We ran HSE06+D3(BJ) on TiVBr6 (P-31m) and found that its bulk modulus is 17 GPa.

We ran PET-OMAD-S (machine-learned potential) on orthorhombic RbKAuAs (Ama2, orthorhombic) and found that its bulk modulus is 20 GPa.

We ran PET-MAD-S 1.6 (machine-learned potential) on Ti2VAg (P42/mmc) and found that its bulk modulus is 130 GPa.

We ran PBEsol on orthorhombic SrScAgTe₃ (Cmcm, orthorhombic) and found that its bulk modulus is 44 GPa.

We ran PBEsol on tetragonal YScAu (I4mm, tetragonal) and found that its bulk modulus is 66 GPa.

When Ti4RuPd (P4/mmm) is calculated with PBEsol, the bulk modulus is 167 GPa.

We ran PET-OMAD-S (machine-learned potential) on InGa4Sb5 (Imm2) and found that its bulk modulus is 46 GPa.

We ran PBEsol on trigonal Cd₃Zn₃S₄Te₂ (P3m1, trigonal) and found that its bulk modulus is 59 GPa.

We ran MACE-MPA-0 (machine-learned potential) on orthorhombic Ru₃CuAl₄ (Pmmm, orthorhombic) and found that its bulk modulus is 180 GPa.

When tetragonal B₇N₅As₂ (I4̄m2, tetragonal) is calculated with MACE-MPA-0 (machine-learned potential) (remark: doubtful: it relaxed to a cell whose proportions differ from the given one's by over 8%), the bulk modulus is 279 GPa.

We ran PET-OMAD-S (machine-learned potential) on cubic SrPd₄Ag (F4̄3m, cubic) and found that its bulk modulus is 115 GPa.

We ran PBEsol on rhombohedral Mo₂Si₃C₅ (R3m, rhombohedral) and found that its bulk modulus is 229 GPa.

When Hf3TiC2N2 (P-6m2) is calculated with SevenNet-l3i5 (machine-learned potential), the bulk modulus is 224 GPa.

We ran PBEsol on tetragonal Ti₂NbB₂ (P4/mbm, tetragonal) and found that its bulk modulus is 204 GPa.

When tetragonal MgHfGa₂ (P4/mmm, tetragonal) is calculated with MACE-MPA-0 (machine-learned potential), the bulk modulus is 89 GPa.

We ran PBEsol on cubic Pd₂AlSn₃ (Pn3̄m, cubic) and found that its bulk modulus is 98 GPa.

When orthorhombic Y₅SbAs₄ (Immm, orthorhombic) is calculated with PBEsol, the bulk modulus is 78 GPa.

We ran PBEsol on orthorhombic IrAl₇ (Cmmm, orthorhombic) and found that its bulk modulus is 119 GPa.

We ran PBEsol on orthorhombic Cd₂ZnSeTe₂ (C222, orthorhombic) and found that its bulk modulus is 54 GPa.

We ran PBEsol on monoclinic Ta₂VCN₂ (Cm, monoclinic) and found that its bulk modulus is 336 GPa.

We ran EAM (force field) on Ag3CuAl2 (P3m1) and found that its bulk modulus is 102 GPa.

We ran MACE-MPA-0 (machine-learned potential) on Ta2W3V4 (P-3m1) and found that its bulk modulus is 262 GPa.

When hexagonal BaSrAs₂ (P6̄m2, hexagonal) is calculated with PBEsol, the bulk modulus is 39 GPa.

We ran PBEsol on rhombohedral BaIrNiGa (R3m, rhombohedral) and found that its bulk modulus is 75 GPa.

When cubic Nb₃Sb (Pm3̄n, cubic) (P = 2 GPa) is calculated with PET-OMAD-S (machine-learned potential), the bulk modulus is 174 GPa.

When HfPSe (Immm) is calculated with PET-OMat-S (machine-learned potential), the bulk modulus is 105 GPa.

When CsLi2Cl2I (P21/m) is calculated with PBEsol, the bulk modulus is 8 GPa.

We ran PBEsol on rhombohedral Mg₂AgZn₃ (R3̄m, rhombohedral) and found that its bulk modulus is 81 GPa.

We ran HSE06 on cubic NbVW₂ (F4̄3m, cubic) and found that its bulk modulus is 260 GPa.

We ran PBEsol on Sr2CdTeO6 (Fm-3m) and found that its bulk modulus is 131 GPa.

We ran HSE06 on cubic Ta₃Zn (Pm3̄n, cubic) and found that its bulk modulus is 184 GPa.

When orthorhombic Sr₃CaS₂O₂ (Cmmm, orthorhombic) is calculated with MACE-MPA-0+D3(BJ) (machine-learned potential), the bulk modulus is 66 GPa.